Computed values

| compound | space group | case | functional | result |
|---|---|---|---|---|
| Cs2PdHgBr6 | I4/mmm | -3% uniaxial strain along [100], other dimensions held | PET-OMat-S (machine-learned potential) | strain-induced change in total energy 1.863 meV atom⁻¹; uniaxial tensile stress (negative in compression) -0.604 GPa |
| ordered Hg<sub>0.5</sub>Cd<sub>0.5</sub>Se<sub>0.5</sub>Te<sub>0.5</sub> | P3m1, #156 | +2.4% axial strain along [1-100] at fixed cross-section | DFT-PBEsol | strain-induced change in total energy 3.188 meV atom⁻¹; uniaxial tensile stress (negative in compression) 1.474 GPa |
| Ba2 Ir3 O8 | C2/m, #12 | +2.4% (001) biaxial strain | MACE-MPA-0 (machine-learned potential) | strain-induced change in total energy 4.602 meV atom⁻¹; average in-plane stress (tensile positive) 1.929 GPa |
| As1 Ga2 N1 | R3m, #160 | +0.8% (0001) biaxial strain | SevenNet-0 (machine-learned potential) | strain-induced change in total energy 0.920 meV atom⁻¹; average in-plane stress (tensile positive) 1.035 GPa |
| Ag2 Se2 Si1 Te2 Zn1 | C2, #5 | -2% [100] uniaxial strain | PET-MAD-S 1.6 (machine-learned potential) | strain-induced change in total energy 1.451 meV atom⁻¹; uniaxial tensile stress (negative in compression) -0.861 GPa |
| Ca1 P2 Pd4 Si2 Y1 | P4mm, #99 | +3% [110] uniaxial strain | PET-OMat-S (machine-learned potential) | strain-induced change in total energy 3.344 meV atom⁻¹; uniaxial tensile stress (negative in compression) 1.979 GPa |
| Rb2KAu3Bi2 | R-3m | +1.5% shear strain between [0001] and [11-20] | DFT-r2SCAN | strain-induced change in total energy 0.181 meV atom⁻¹; shear component of the stress tensor 0.117 GPa |
| ordered PbS<sub>0.4</sub>Se<sub>0.4</sub>Te<sub>0.2</sub> | C2/m, #12 | -1.5% [010] uniaxial strain | DFT-r2SCAN | strain-induced change in total energy 2.727 meV atom⁻¹; uniaxial tensile stress (negative in compression) -1.995 GPa |
| C<sub>28</sub>H<sub>16</sub>N<sub>2</sub> | C2/c, #15 | [010]–[001] shear strain: +2.4% | r2SCAN+D3(BJ) | strain-induced change in total energy 0.055 meV atom⁻¹; shear component of the stress tensor 0.021 GPa |
| orthorhombic MgSiN<sub>2</sub> | Pna2<sub>1</sub>, #33 | -0.8% [001] uniaxial strain | PET-OMat-S (machine-learned potential) | strain-induced change in total energy 0.621 meV atom⁻¹; uniaxial tensile stress (negative in compression) -2.243 GPa |
| Ba2Ag4CuGe3 | P-4m2 | +1.5% biaxial strain in the (001) plane | vdW-DF2 | strain-induced change in total energy 2.092 meV atom⁻¹; average in-plane stress (tensile positive) 0.717 GPa |
| C2 Sc2 Ta1 | C2/c, #15 | -2% (001) biaxial strain | PET-MAD-S 1.6 (machine-learned potential) | strain-induced change in total energy 10.58 meV atom⁻¹; average in-plane stress (tensile positive) -5.859 GPa |